Computed values

We ran transition-state theory on ωB97M-V//r2SCAN+rVV10 on 1,2,4-triazole adsorbed on amorphous SiO2 with 4.1 OH per 100 Å² of surface (lateral cell area: 1.45 nm²) (remark: not checked against measurements; one patch of a glass that a learned potential made; the slab has a lower form) and found that its Arrhenius activation energy for molecular desorption (250 °C) is 1.16 eV, its log10 k_des (k_des in s⁻¹) for desorption of the intact molecule at 150 °C is 3.5, its log10 k_des (k_des in s⁻¹) for desorption of the intact molecule at 250 °C is 6.2, its log10 k_des (k_des in s⁻¹) for desorption of the intact molecule at 350 °C is 8.0 and its log10 k_des (k_des in s⁻¹) for desorption of the intact molecule at 450 °C is 9.2. We ran transition-state theory on r2SCAN+rVV10 on tris(tert-butoxy)(hydroxy)silane adsorbed on clean Ru(0001) (lateral cell area: 1.01 nm²) (remark: crowded by its periodic images) and found that its Arrhenius activation energy for molecular desorption (250 °C) is 1.73 eV, its log10 of the prefactor of molecular desorption in s⁻¹ at 250 °C is 18.3, its log10 k_des (k_des in s⁻¹) for desorption of the intact molecule at 150 °C is -2.4, its log10 k_des (k_des in s⁻¹) for desorption of the intact molecule at 250 °C is 1.6, its log10 k_des (k_des in s⁻¹) for desorption of the intact molecule at 350 °C is 4.3 and its log10 k_des (k_des in s⁻¹) for desorption of the intact molecule at 450 °C is 6.2. When (cyclopentadienyl)tris(dimethylamido)hafnium adsorbed on a full inhibitor layer of acetic acid (bound by AcOH + NH2* → C2H3O2* + NH3; 4.3 per nm²) on non-crystalline Si3N4 with 4.3 surface NH2 and 4.3 surface NH per square nanometer (lateral cell area: 1.16 nm²) is calculated with transition-state theory on ωB97M-V//r2SCAN+rVV10 (remark: not checked against measurements; one patch of a glass that a learned potential made; the slab has a lower form; with estimated vibrations), the Arrhenius activation energy for molecular desorption (250 °C) is 0.89 eV, the log10 k_des (k_des in s⁻¹) for desorption of the intact molecule at 150 °C is 8.5, the log10 k_des (k_des in s⁻¹) for desorption of the intact molecule at 250 °C is 10.6 and the log10 k_des (k_des in s⁻¹) for desorption of the intact molecule at 350 °C is 11.9. When H2O adsorbed on a full inhibitor layer of aniline (bound by aniline → C6H6N* + ½ H2; 2.6 per nm²) on clean Mo(110) (lateral cell area: 1.54 nm²) is calculated with transition-state theory on optB88-vdW//r2SCAN+rVV10 (remark: r2SCAN+rVV10 missed its lab check on layers' densities and losses), the Arrhenius activation energy for molecular desorption (250 °C) is 0.17 eV, the log10 k_des (k_des in s⁻¹) for desorption of the intact molecule at 150 °C is 11.8, the log10 k_des (k_des in s⁻¹) for desorption of the intact molecule at 250 °C is 12.2, the log10 k_des (k_des in s⁻¹) for desorption of the intact molecule at 350 °C is 12.5 and the log10 k_des (k_des in s⁻¹) for desorption of the intact molecule at 450 °C is 12.6. When MoCl5 adsorbed on a full inhibitor layer of thiophene (bound by thiophene → C4H4S*; 2.7 per nm²), less one molecule per cell, on clean W(110) (lateral cell area: 1.48 nm²) is calculated with transition-state theory on r2SCAN+rVV10 (remark: not checked against measurements; with estimated vibrations), the Arrhenius activation energy for molecular desorption (400 °C) is 4.43 eV, the log10 of the prefactor of molecular desorption in s⁻¹ at 400 °C is 18.7, the log10 k_des (k_des in s⁻¹) for desorption of the intact molecule at 250 °C is -24.0, the log10 k_des (k_des in s⁻¹) for desorption of the intact molecule at 400 °C is -14.5 and the log10 k_des (k_des in s⁻¹) for desorption of the intact molecule at 550 °C is -8.5. We ran transition-state theory on ωB97M-V//r2SCAN+rVV10 on HfCl4 adsorbed on a full inhibitor layer of trimethoxy(propyl)silane (bound by Si(nPr)(OMe)3 + H* → SiC5H13O2* + CH4O; 2.5 per nm²) on amorphous HfO2 with 6.7 OH per nm² (1.19 nm² cell) (remark: not checked against measurements; it binds more strongly between the inhibitors; one patch of a glass that a learned potential made; rates may be too high at low temperature; with estimated vibrations) and found that its Arrhenius activation energy for molecular desorption (250 °C) is 1.29 eV, its log10 k_des (k_des in s⁻¹) for desorption of the intact molecule at 150 °C is 2.9, its log10 k_des (k_des in s⁻¹) for desorption of the intact molecule at 250 °C is 5.8 and its log10 k_des (k_des in s⁻¹) for desorption of the intact molecule at 350 °C is 7.8. When trimethylgallium adsorbed on amorphous Al2O3 with 7.2 OH per 100 Å² of surface (lateral cell area: 1.11 nm²) is calculated with transition-state theory on ωB97M-V//r2SCAN+rVV10 (remark: not checked against measurements; includes a surface proton's move; one patch of a glass that a learned potential made; the slab has a lower form), the Arrhenius activation energy for molecular desorption (250 °C) is 1.21 eV, the log10 k_des (k_des in s⁻¹) for desorption of the intact molecule at 150 °C is 4.0, the log10 k_des (k_des in s⁻¹) for desorption of the intact molecule at 250 °C is 6.7, the log10 k_des (k_des in s⁻¹) for desorption of the intact molecule at 350 °C is 8.6 and the log10 k_des (k_des in s⁻¹) for desorption of the intact molecule at 450 °C is 9.9. We ran transition-state theory on rev-vdW-DF2//r2SCAN+rVV10 on HfCl4 adsorbed on a full inhibitor layer of 3-hexyne (bound by hexyne → C6H9* + ½ H2; 2.7 per nm²) on clean Cu(111) (lateral cell area: 1.48 nm²) (remark: not checked against measurements; the inhibitors move aside, over an unknown barrier; with estimated vibrations) and found that its Arrhenius activation energy for molecular desorption (250 °C) is 0.59 eV, its log10 k_des (k_des in s⁻¹) for desorption of the intact molecule at 150 °C is 9.8, its log10 k_des (k_des in s⁻¹) for desorption of the intact molecule at 250 °C is 11.2 and its log10 k_des (k_des in s⁻¹) for desorption of the intact molecule at 350 °C is 12.1. When (2,4-dimethylpentadienyl)(ethylcyclopentadienyl)ruthenium adsorbed on AlN(0001) with 0.75 ML NH2 + 0.25 ML NH3 on the surface Al atoms (lateral cell area: 1.00 nm²) is calculated with transition-state theory on ωB97M-V//r2SCAN+rVV10 (remark: not checked against measurements; crowded by its periodic images; the polar slab has an unscreened field), the Arrhenius activation energy for molecular desorption (250 °C) is 0.82 eV, the log10 k_des (k_des in s⁻¹) for desorption of the intact molecule at 150 °C is 8.0, the log10 k_des (k_des in s⁻¹) for desorption of the intact molecule at 250 °C is 9.9, the log10 k_des (k_des in s⁻¹) for desorption of the intact molecule at 350 °C is 11.1 and the log10 k_des (k_des in s⁻¹) for desorption of the intact molecule at 450 °C is 12.0. We ran transition-state theory on optB88-vdW//r2SCAN+rVV10 on bis(ethylcyclopentadienyl)ruthenium adsorbed on a full inhibitor layer of pyridine (bound by pyridine → C5H4N* + ½ H2; 4.5 per nm²) on bare TiN(100) (1.78 nm² cell) (remark: not checked against measurements; with estimated vibrations) and found that its Arrhenius activation energy for molecular desorption (250 °C) is 0.74 eV, its log10 k_des (k_des in s⁻¹) for desorption of the intact molecule at 150 °C is 9.4, its log10 k_des (k_des in s⁻¹) for desorption of the intact molecule at 250 °C is 11.1 and its log10 k_des (k_des in s⁻¹) for desorption of the intact molecule at 350 °C is 12.2.